Computed values

optB86b-vdW predicts that a bilayer of boron phosphide on WSSe (S-W-Se from the bottom) in AbA Ac stacking (sites lettered from the bottom, anions in capitals, strained to a common lattice) (remark: not checked against measurements; sensitive to the choice of valence shells) has an energy vs. the AbA Ba stacking of 28.18 meV per unit cell and a vdW gap d_vdW (atomic plane to atomic plane) of 3.777 Å.